Computed values

TASK predicts that a near-interface V_O–H complex for SiO2 on strain-relaxed Si0.25Ge0.75(001) (a-SiO2 side of interface 1, d = 0.0 Å) (remark: one site in one model; a metastable level in HSE06; the same calculation in HSE06 missed its lab check) has a transition level above valence band of Si0.25Ge0.75 (+1/0) of 0.37 eV.